First-principles data

Task: estimate the r²SCAN result for Si-site V in the core of the 90° Si-core Shockley partial in SiC (F-43m) (Burgers vector 1/6⟨112⟩, line along ⟨110⟩, glide plane (111), core structure: glide set, with the double-period reconstruction, one defect per 12.3 Å of line) (remark: this method missed its lab check in Si).
Answer: dislocation binding energy with the Fermi level at the middle of the band gap, positive if attractive, defect charge +1 in the bulk and 0 at the dislocation core 0.64 eV, binding energy to the dislocation in charge state +1 (positive = attractive) 0.60 eV and binding energy to the dislocation in charge state 0 (positive = attractive) 0.85 eV

Q: What does HSE06 on r2SCAN geometries give for He_i at the 30° Shockley partial in Si (Fd-3m) (Burgers vector 1/6⟨112⟩, line along ⟨110⟩, glide plane (111), core structure: glide set, with its core atoms paired along the line, one defect per 15.4 Å of line) (remark: the same calculation in r2SCAN missed its lab check)?
A: The binding energy to the dislocation in charge state 0 (positive = attractive) is 0.68 eV.

Q: What does dielectric-dependent r2SCAN hybrid on r2SCAN geometries give for As vacancy at the As-type core of the Frank partial of vacancy character in gallium arsenide GaAs (F-43m) (Burgers vector b = 1/3⟨111⟩, dislocation line ∥ ⟨110⟩, stacking fault plane (111), most stable core found, defect spacing along the line 16.0 Å) (remark: the same calculation in r2SCAN missed its lab check in Si; includes the potential of a charged line, which depends on the cell; may include the metastable core's own relaxation)?
A: The binding energy to the dislocation in charge state +1 (positive = attractive) is 3.01 eV.